Computed values

[DD-PBE0 on HSE06 geometries] baddeleyite (zirconia), carbon atom occupying an oxygen lattice site next to a chlorine atom occupying an oxygen lattice site, charge 0, spin 1/2, on the O site with 4 Zr at a mean 2.21 Å and the O site with 3 Zr at a mean 2.09 Å, about C1 symmetry, nucleus: Cl with 3 Zr at 2.43 to 2.58 Å, 1 C at 2.49 Å and 3 O at 2.67 to 2.78 Å, part of the defect, 2.49 Å from the atom with the most spin (remark: this charge is never the stable one; the isotropic part lacks core polarization): isotropic ³⁵Cl hyperfine coupling a = 66.7 MHz, axial ³⁵Cl hyperfine coupling b (A∥ = a + 2b) = 15.6 MHz
[r2SCAN+rVV10] 180°-rotated ZnI₂ homobilayer of CdI₂ type in the AbC AcB stacking, site letters run upward through the stack, cations lowercase and anions uppercase (remark: not checked against measurements): valence band maximum relative to the vacuum above (at 0.22 of the way from Γ to M) = -6.337 eV, share of the valence band maximum on layer 1 from the bottom = 53 %, share of the valence band maximum on layer 2 from the bottom = 47 %, conduction band minimum relative to the vacuum above (at M) = -4.038 eV, share of the conduction band minimum on layer 1 from the bottom = 41 %, share of the conduction band minimum on layer 2 from the bottom = 59 %
[r2SCAN+rVV10] clean Mo(110) surface, band of the symmetric Mo-N stretch of N bonded to two C and two Mo (mixed with the motion of the slab's own bonds; one mode per cell) at the reacting site before the step NMe2* + H* → HNMe2 (earlier: HNMe2 dissociates at a bond to H), 1.1 nm² surface cell (remark: such values missed their lab check in r2SCAN+rVV10): harmonic wavenumber = 320 cm-1, harmonic wavenumber with D in place of H = 295 cm-1
[r2SCAN] a-InZnO (In:Zn = 2:1), O atom (bonded to 1 In and 3 Zn at 1.99 to 2.14 Å), melt-quench model no. 4, without defects (remark: such values missed their lab check; a learned potential made the glass): quadrupole coupling C_Q of ¹⁷O = 5.49 MHz, field-gradient asymmetry η = 0.17
[HSE06 on r2SCAN geometries] amorphous oxide with a metal composition of In:Ga:Zn = 5:1:6, H atom (of a hydroxyl; nearest O at 0.984 and 1.92 Å; its O has Zn at 2.01 Å (which has 4 O), In at 2.21 Å (6 O), In at 2.22 Å (6 O)) at interstitial H (charge +1; as a hydroxyl; nearest metals Zn at 2.4 Å, Ga at 2.5 Å, In at 2.7 Å, In at 2.7 Å and In at 3.0 Å) (remark: such values missed their lab check, which had only other elements; a learned potential made the glass; includes a lasting rearrangement of the glass): quadrupole coupling C_Q of ²H = 0.239 MHz, field-gradient asymmetry η = 0.02
[ωB97M-V//ωB97X-D3(BJ)] product complex of the gas-phase protolysis Rh(C2H4)2Cp + CH3SH → Rh(C2H4)2(CH3S) + CpH, spin multiplicity 1 (remark: not checked against measurements): enthalpy at 298 K relative to the separated reactants = 52.3 kJ/mol
[RPBE//rev-vdW-DF2] fragmentation of surface-bound Al(C₂H₅)₃ into Al(C₂H₅)₂ and C₂H₅ adsorbates on Al-terminated Al₃Ta(110) after preadsorption of 7.2 × 10¹⁴ Cl atoms/cm², supercell area of 1.4 nm² (remark: the barrier may be far too high, as the path may not begin at the reactant's lowest pose; the surface itself rearranges; counts from the reactant's rearranged layer; the top may be too high, as its layer is in a higher form than the reactant's; may include a further rebuilding of the surface; any barrier to entering the layer is left out): energy of the transition state relative to the gas-phase reactant = 0.78 eV
[HSE06 on r2SCAN geometries] amorphous oxide with a metal composition of In:Ga:Zn = 10:1:1, In atom (bonded to 6 O at 2.11 to 2.41 Å), melt-quench model no. 6, without defects (remark: such values missed their lab check, which had only other elements; a learned potential made the glass): quadrupole coupling C_Q of ¹¹⁵In = 354 MHz
[PBEsol on HSE06 geometries] diamond-cubic germanium (space group #227), substitutional gallium next to the vacancy, at the measured lattice, charge -2, spin 1/2, about Cs symmetry, nucleus: Ga with 3 Ge at 2.43 Å, part of the defect, 3.73 Å from the atom with the most spin (remark: probably depends on the cell's size; sensitive to the k-mesh): net spin on the atom (in its Voronoi cell) = 0.006 electrons
[r2SCAN] cubic zinc telluride (ZnTe) (space group #216), migration of the oxygen interstitial, path: the lowest for long-range travel, charge 0 (remark: it may have changed its form; not checked against measurements): migration barrier at +2% biaxial strain in the (001) plane in the most favourable orientation = 0.850 eV
[HSE06 at r2SCAN's lattice] zinc-blende GaAs (space group F-43m), S on As's site next to a vacancy of Ga, charge 0, C3v symmetry, local vibrational mode: the only one, 2-fold degenerate (remark: the ground state's spin is unsure; another spin is lower in r2SCAN; may lie within the host's longitudinal optical band): harmonic wavenumber (64-site cell, one k-point) = 305 cm-1
[r2SCAN with half a core hole] Ga₂O₃ in the amorphous phase, O atom (neighbours Ga at 1.83 Å (which has 4 O), Ga at 1.89 Å (5 O), Ga at 2.14 Å (5 O); 1.59 Å from the defect) at an O vacancy (charge +2; the missing O was bonded to 3 Ga; nearest metals Ga at 1.4 Å, Ga at 2.0 Å, Ga at 2.3 Å, Ga at 2.7 Å and Ga at 3.3 Å), broadening of 1 eV, energy axis shifted so the ZnO peak matches experiment (remark: not checked against measurements; a learned potential made the glass): peak cross-section of the O K-edge absorption (1st of 2 peaks) = 0.84 Mb, peak cross-section of the O K-edge absorption (2nd of 2 peaks) = 1.19 Mb
[HSE06] rhombohedral barium titanate, sodium atom occupying a barium lattice site: distance from the Na atom to its nearest neighbour, O (charge +3) = 2.29 Å, displacement of the Na atom from the lattice site (charge +3) = 0.54 Å, distance from the Na atom to its nearest neighbour, O (charge +2) = 2.32 Å, displacement of the Na atom from the lattice site (charge +2) = 0.39 Å, distance from the Na atom to its nearest neighbour, O (charge +1) = 2.31 Å, displacement of the Na atom from the lattice site (charge +1) = 0.29 Å
[r2SCAN + transition-state theory with a kT/h prefactor] AsGaIn≡As• near Al₂O₃ on As-terminated In₀.₅Ga₀.₅As(001), 1.4 Å into the In0.5Ga0.5As from interface 2, the lower As-terminated (001) face of In0.5Ga0.5As against Al2O3, total charge 0, reaction: As-H → H in one of that atom's back bonds (remark: one path at one site in one model; the bonds that change differ from those named; not checked against measurements): log10 of the zero-point-corrected reverse rate per second (at 125 °C) = -3.2, log10 of the zero-point-corrected reverse rate per second (at 400 °C) = 3.6
[r2SCAN+rVV10//rev-vdW-DF2] reaction acac* + HI* → Hacac* + I* on Cu(111), Hacac: acetylacetone (enol), acac: acetylacetonate (remark: not checked against measurements): reaction energy (each species adsorbed separately) = -1.65 eV
[r2SCAN+rVV10] amorphous InGaZnO4 with 6.9 OH per nm², band of the O-H stretch of OH bonded to Ga and Zn (one mode per cell) at the reacting site after the step O-H* + O-AlCl2* → (O)2AlCl* + HCl (earlier: AlCl3 monomer binds at O-H and loses Cl as HCl), 1.2 nm² cell (remark: not checked against measurements; one small patch, and a learned potential made the glass; other bonds also changed, which the equation doesn't show; the product may have lower forms): infrared intensity (per cell, field normal to the surface) = 6.5 km/mol
[RPBE ΔSCF on r2SCAN+rVV10 geometries] clean Ti(0001) surface, surface Ti atom (bonded to 9 Ti, and to 2 O and 3 C of the adsorbate; level with the adsorbate-free surface's top heavy atom) beside reacted Mo(CO)6 (split into C4MoO4 (on Ti), C (on Ti), O (on Ti) and CO (on Ti)), coverage 0.84 × 10¹⁴ cm⁻² (remark: its lab check passed, but had no case like this; other products may be lower): core-level Ti 2p3/2 binding energy (from the Fermi level, calibrated to one measured line) = 453.81 eV, core-level Ti 2p3/2 binding-energy shift (relative to the substrate's own line) = 0.07 eV
[HSE06-D3(BJ)//r2SCAN+rVV10] amorphous SiO2 with 4.1 F per nm², etch step (*O)SiF3 + CF2(g) → SiF3-CF2-*O (CF2 inserting into the Si-O back bond; once the site has reacted with 2 HF), at a site with one Si that starts bonded to F at 1.56, F at 1.57, F at 1.57 and O at 1.60 Å, whose 1.60 Å bond breaks, 1.45 nm² cell (remark: one edge is a state of the slab's back; one patch of a glass that a learned potential made; one site of one small amorphous model; the surface is metastable, as it has a lower form): calculated gap of the thin slab with its surface states (before the step) = 7.71 eV, highest occupied level of the slab (before the step, relative to vacuum) = -9.67 eV, lowest unoccupied level of the slab (before the step, relative to vacuum) = -1.96 eV, calculated gap of the thin slab with its surface states (with the products adsorbed) = 7.59 eV
[TASK on r2SCAN geometries] Be-doped SiGe (F-43m, 6.25% of Ge sites substituted, 1.5×10²¹ cm⁻³), ordered alloy phase, periodic dopants in the neutral charge state, undoped r2SCAN lattice vectors, spin-orbit effects omitted (remark: not checked against measurements; the Fermi level is uncertain): Fermi level below the valence band edge = 0.772 eV, Fermi level below the conduction band edge = 1.716 eV
[CCSD(T)//ωB97X-D3(BJ)] reaction C₆F₆(g) + e⁻ → C₆F₅⁺(g) + F(g) + 2e⁻, parent molecule: hexafluorobenzene (remark: a ground state's spin is unsure): thermochemical threshold energy at 0 K = 15.02 eV
[HSE06] tetragonal rutile tin dioxide, chromium atom occupying a tin lattice site, spin state with total moment 2 μB for defect charge +2 and 1 μB for defect charge +1 (remark: the spin is unsure; such energies were too low in their lab check): vertical emission energy if radiative (electron capture at charge +2) = 1.35 eV, vertical photoionization energy (hole release from charge +2) = 1.51 eV
[PBEsol on rescaled r2SCAN geometries] cubic ScAl (space group #221), free-standing 3.1 nm thick (110) film, at 300 K, for charge transport in the [001] direction in a slab of 13 atomic planes (remark: not checked against measurements): ballistic conductance per width (Fermi level shifted by -0.2 eV) = 15.0 G₀/nm, ballistic conductance per width (Fermi level shifted by -0.1 eV) = 14.7 G₀/nm, ballistic conductance per width (Fermi level shifted by +0.1 eV) = 15.5 G₀/nm, ballistic conductance per width (Fermi level shifted by +0.2 eV) = 15.8 G₀/nm
[r2SCAN on rescaled PBEsol geometries] cubic platinum (Pt) (space group #225), free-standing 0.68 nm thick (111) film, 3-atomic-layer slab, ordered F adsorption on the top side at a coverage of 7.5 × 10¹⁴ atoms/cm², conduction along [101̄] at 300 K (remark: not checked against measurements): ballistic conductance per width = 13.0 G₀/nm, ballistic conductance per cross-sectional area = 1.47 ×10¹⁵ S/m², ratio to the bulk's ballistic conductance per area = 0.725, ratio to the bulk's conductivity (at the same constant relaxation time) = 0.604, ratio to the clean film's ballistic conductance (along the same crystal direction) = 0.818
[LAK on r2SCAN geometries] a-InZnO (In:Zn = 1:2), O atom (neighbours In at 2.10 Å (which has 4 O), Zn at 2.10 Å (4 O), In at 2.14 Å (5 O), In at 2.59 Å (5 O); 2.38 Å from the defect) at an O vacancy with one H 2.4 Å away (charge 0; as H on metal; the missing O was bonded to 2 In and 1 Zn; the metals nearest to the vacant site are In at 1.8 Å, Zn at 1.8 Å, In at 2.4 Å, In at 3.1 Å and Zn at 3.7 Å) (remark: not checked against measurements; a learned potential made the glass; this form is never the stable one in HSE06): isotropic ¹⁷O hyperfine coupling = -47.1 MHz, principal ¹⁷O hyperfine value (smallest in size) = -38.4 MHz, principal ¹⁷O hyperfine value (middle in size) = -38.7 MHz, principal ¹⁷O hyperfine value (largest in size) = -64.3 MHz
[r2SCAN] fluorinated m-HfO₂(1̄11) (18.3 F/nm²), recoil ejection of HfF from the surface, outward normal recoil of the whole HfF group, 3 Hf-O and 4 Hf-F bonds to the surface, Hf 1.78 Å below the highest atom, 1.31 nm² cell at 0 K: mean length of its Hf-O bonds to the surface (before the kick) = 2.10 Å, mean length of its Hf-F bonds to the surface (before the kick) = 2.28 Å, Hf-F bond length within the group (before the kick) = 1.88 Å, total Bader charge of the group (before the kick) = 2.09 e, Bader charge of the kicked Hf (before the kick) = 2.73 e, mean Bader charge of the F bonded to it (before the kick) = -0.74 e
[r2SCAN] cubic aluminum arsenide (AlAs) (space group #216), O on As's site at the As core of the 90° Shockley partial, Burgers vector 1/6⟨112⟩, line along ⟨110⟩, glide plane (111), core structure: glide set, with the double-period reconstruction, one defect per 16.1 Å of line: distance from O to its nearest atom (at the core, charge -1) = 1.85 Å, Löwdin charge of O (at the core, charge -1) = -0.82 e, distance of its best site from the core's centre (charge -1) = 0.7 Å, excess Voronoi volume of its best site in the clean core (charge -1) = 2.0 %
[r2SCAN] amorphous oxide with a metal composition of In:Ga:Zn = 2:1:2, In atom (bonded to 6 O; to 5 O without the defect; 2.64 Å from the defect) at interstitial H (charge +1; as a hydroxyl; nearest metals Zn at 2.4 Å, Zn at 2.5 Å, Zn at 2.5 Å, In at 2.6 Å and In at 3.0 Å) (remark: not checked against measurements; a learned potential made the glass; includes a lasting rearrangement of the glass; without the cell's charged background, about 0.2 eV higher per unit of positive charge; with the core hole its sign may differ): initial-state In 1s binding-energy shift (relative to its element's mean in the defect-free film) = -0.20 eV, initial-state In 1s binding-energy shift (relative to the same atom without the defect) = -0.36 eV
[PBE0-D3(BJ) on r2SCAN+rVV10 geometries] Si₃₂P₄O₇₄ model of phosphosilicate glass with one phosphorus atom per eight silicon atoms, reaction Si-O + H2S → Si-SH + H-O of one molecule with one Si-O bond, for one representative 1.62 Å Si–O bond, attacked Si coordinated by 4 O, leaving O by 2 Si, Si–O–Si angle 141° (remark: barely checked against measurements; the glass is a bond-switching model; other bonds change too; probably about 0.2 eV too low, to judge by coupled cluster on molecules): transition-state energy (relative to the free gas and the empty glass) = 2.37 eV, activation barrier (from the molecule's lowest state beside the bond) = 1.97 eV
[optB88-vdW//rev-vdW-DF2] Ta(CH₃OH)(CH₃O)₄(NH₂)(ads) → Ta(CH₃O)₄(NH₂)(ads) + CH₃OH(ads) on ε-TaN(101̄1) (N termination) (remark: the same calculation in rev-vdW-DF2 missed its lab check): activation barrier from the adsorbed reactant = 0.31 eV
[collision-limit rate theory on ωB97M-V//ωB97X-D3(BJ)] gas-phase formation of Ga(C₂H₅)₂F and Zn(C₂H₅)F from Ga(C₂H₅)F₂ and Zn(C₂H₅)₂ via ligand exchange (remark: not checked against measurements; no saddle was found, and the real rate may be far lower; the pair may be trapped as a complex): log10 of an upper bound on the rate constant in cm³ molecule⁻¹ s⁻¹ (100 °C, high-pressure limit) = -9.6, log10 of an upper bound on the rate constant in cm³ molecule⁻¹ s⁻¹ (200 °C, high-pressure limit) = -9.6, log10 of an upper bound on the rate constant in cm³ molecule⁻¹ s⁻¹ (300 °C, high-pressure limit) = -9.5, log10 of an upper bound on the rate constant in cm³ molecule⁻¹ s⁻¹ (400 °C, high-pressure limit) = -9.5
[B3LYP-D4/C-PCM] IM2 in H2O-driven scission of the Si–N bond of the silicon nitride model cluster SiF₃–N(SiH₃)₂ in water, 6 further explicit waters, in pure water, associative path; at this point: adduct: Si-N distance (bond to the leaving group) = 1.743 Å, Si-O distance (new bond) = 1.666 Å, angle between the new bond and the bond to the leaving group = 124 degrees
[HSE06] α-Al2O3 (space group R-3c), Tc on Al's site, charge -1, spin 1/2, about C3 symmetry, nucleus: Tc with 6 O at 2.07 to 2.10 Å, part of the defect and with the most spin (remark: not checked against measurements): quadrupole coupling eQVzz/h of ⁹⁹Tc = -48.1 MHz, field-gradient asymmetry η = 0.00